## Pt12GaSn3 (P4/mmm), neutral Sn vacancy (site 1 of 2), 32-atom cell, from the pure elements
MACE-MPA-0 (machine-learned potential) results
formation energy: 2.50 eV

## ZrSn2S2Se4 (C2/m), nanosheet, N = 2 layers
HISS results
computed smallest direct gap: 1.831 eV

## LaAg8Zn4 (C2/m), point defect C(i)^×, 26-atom supercell, referenced to the pure elements
SevenNet-0 (machine-learned potential) results
formation energy: 2.48 eV

## MgPd5Zn2 (I4/mmm), point defect V(Mg)^×, 32-atom supercell, referenced to the pure elements
r2SCAN meta-GGA results
formation energy: 3.28 eV

## Al4Si (I4/m), (101) facet, d_slab = 13.5 Å
HSE06 hybrid DFT results
remark: doubtful: it includes the strain energy of another functional's geometry
surface energy: 0.98 J/m²

## Sc2Fe3Si (P63/mmc), (10-10) facet, d_slab = 12.7 Å
HSE06 hybrid DFT results
remark: doubtful: it includes the strain energy of another functional's geometry
surface energy: 1.71 J/m²

## VRe2O8 (P-3m1)
r2SCAN meta-GGA results
largest spin moment on one atom: 2.187 μB

## SrH2S2 (P-3m1), nanosheet, 1 ML
HSE06+D3 results
cleavage energy: 0.20 J/m²

## W2Mo13 (P-1), (001) facet, d_slab = 12.8 Å
HSE06 hybrid DFT results
remark: doubtful: it includes the strain energy of another functional's geometry
surface energy: 3.79 J/m²

## Sc2ZrS3 (P63/mmc), neutral S vacancy (next to 3 Sc and 3 Zr), 36-atom cell
HSE06 hybrid DFT results
density of states within about 0.4 eV of the Fermi level: 0.376 states/eV per atom

## Ba2Pt3Ga (Pmm2), point defect V(Pt)^× (next to 3 Pt), 24-atom supercell, referenced to the pure elements
r²SCAN+SOC results
remark: doubtful: it includes the strain energy of another functional's geometry
formation energy: 0.90 eV

## Ni8SnAs2 (P-1), (001) facet, d_slab = 18.0 Å
r2SCAN meta-GGA results
surface energy: 1.61 J/m²